Simulation summary

crystal & system & functional & remark & nearest-neighbour Ir–Se distance, charge state -2 [Å] & displacement of Ir from the lattice site in charge state -2 [Å] & nearest-neighbour Ir–Se distance, charge state -4 [Å] & displacement of Ir from the lattice site in charge state -4 [Å] \\
\hline
antimonselite (antimony selenide) & iridium on the antimony site, Wyckoff position 4c, coordinated by 6 Se at an average distance of 2.95 Å & DD-RSH-CAM & this charge state isn't settled & 2.44 & 1.52 & 2.44 & 0.18 \\